Compound & Space group & System & Method & Remark & Result \\
\hline
LuAlO3 (LuAP) & R-3 & on the lattice of ScAlO3 & WC & doubtful & orientationally averaged effective hole mass (harmonic average) 1.447 mₑ \\
MgScGaO4 & R3m & - & GGA-PBE & doubtful & orientationally averaged effective hole mass (harmonic average) 1.527 mₑ \\
In2AlGaO6 & R3 & - & PBE+D3 & - & orientationally averaged effective hole mass (harmonic average) 1.736 mₑ \\
LiBiTeO6 & Imma & - & GGA-PBEsol & - & orientationally averaged effective hole mass (harmonic average) 2.652 mₑ \\
Bi2GaInO6 & P-6m2 & - & GGA-PBEsol & - & orientationally averaged effective hole mass (harmonic average) 1.317 mₑ \\
LaO8Si2Ta & I-4m2 & - & GGA-PBEsol & doubtful & orientationally averaged effective hole mass (harmonic average) 1.244 mₑ \\
Na2NbO6Ta & R3 & -0.5% uniaxial strain along [0001] & GGA-PBEsol & doubtful & orientationally averaged effective hole mass (harmonic average) 3.256 mₑ \\
GeO4Si & P2_1 & - & MS2 & doubtful & orientationally averaged effective hole mass (harmonic average) 2.946 mₑ \\
InN4Sc3 & R-3m & +2.4% uniaxial strain along [0001] & GGA-PBEsol & - & orientationally averaged effective hole mass (harmonic average) 0.394 mₑ; strain energy per atom 7.210 meV/atom; σ (uniaxial, tension positive) 8.610 GPa \\
O6Pb2SnZr & P4/mmm & - & PW91 & doubtful & orientationally averaged effective hole mass (harmonic average) 1.618 mₑ \\
InS & - & sheet, +2.4% uniaxial strain along a shortest lattice vector & r²SCAN & doubtful & orientationally averaged effective hole mass (harmonic average) 3.203 mₑ \\
CdGaInSe4 & I-4 & -3% biaxial strain in the (110) plane & GGA-PBE & - & orientationally averaged effective hole mass (harmonic average) 0.252 mₑ; strain energy per atom 11.16 meV/atom; mean in-plane stress (negative in compression) -2.092 GPa \\
GeSi & R-3m & +1.5% uniaxial strain along [0001] & DFT-LDA & doubtful: the gap is so narrow that the bands may be inverted & orientationally averaged effective hole mass (harmonic average) 0.153 mₑ \\
CsF2Rb & P4/mmm & - & GGA-PBE & doubtful & orientationally averaged effective hole mass (harmonic average) 1.793 mₑ \\
Ge5N8Si & Pm & -0.8% biaxial strain in the (001) plane & RPBE & doubtful & orientationally averaged effective hole mass (harmonic average) 6.223 mₑ \\
HfO8Si2Sn & Imm2 & on the lattice of SnGeSi2O8 & r²SCAN & - & orientationally averaged effective hole mass (harmonic average) 1.508 mₑ \\